Calculated properties

Calculations on NH3 adsorbed on hydroxylated MgO(111), with 13.1 bridging OH per nm² (intact molecule, surface coverage 1.09 nm^-2) with r²SCAN+rVV10 yield an E<sub>def</sub>,surf of 0.08 eV, a deformation energy of the adsorbate of 0.00 eV, an adsorbate-slab interaction energy, excluding deformation energies of -0.37 eV, a nonlocal dispersion contribution to the adsorption energy of -0.10 eV, a ΔZPE of adsorption of 0.06 eV and an ω<sub>max</sub> of the adsorbate (harmonic) of 3578 cm⁻¹.
With HSE06, we obtain for the V<sub>O</sub>-N<sub>O</sub> complex in rutile germania (space group P4<sub>2</sub>/mnm) (charge +2, spin 1/2, about C2v symmetry, nucleus: Ge with 5 O at 1.85 to 1.87 Å and 1 N at 2.11 Å, 2.11 Å from the atom with the most spin) (remark: the isotropic part lacks core polarization) an a<sub>iso</sub>(⁷³Ge) of 6.63 MHz and a uniaxial part (A∥ − A<sub>iso</sub>)/2 of the Ge-73 hyperfine tensor of 0.28 MHz.
Calculations on a surface Ti atom (bonded to 8 Si, and to Cl and Mo of the adsorbate; 0.1 Å above the adsorbate-free surface's top heavy atom) beside reacted MoO2Cl2 (split into ClMoO2 (on Si and Ti) and Cl (on Ti)) on clean C54 TiSi<sub>2</sub>(001) surface (surface coverage 0.64 nm⁻²) with RPBE ΔSCF on r²SCAN+rVV10 geometries (remark: its lab check passed, but had no case like this; the thin slab distorts; the surface is metastable, as it has a lower form; other products may be lower) yield a Ti 2p3/2 BE shift from the substrate signal of 0.58 eV.
Calculations on the O<sub>i</sub>-H<sub>i</sub> complex in hexagonal lanthana (lowest-energy configuration for each charge state) with HSE06 (remark: the same atoms are lower as another defect; the pair may not be bound; the supercell may bias an open shell's anisotropy; not checked against measurements) yield a minimum principal component of the elastic dipole tensor, charge state +2, Fermi level at the valence band maximum (positive for expansion) of 14.5 eV, a middle eigenvalue of the elastic dipole tensor, charge state +2, E<sub>F</sub> at the valence band maximum (positive for lattice expansion) of 17.1 eV and a maximum principal elastic dipole, charge +2, E<sub>F</sub> − E<sub>VBM</sub> = 0 (positive for expansion) of 20.6 eV.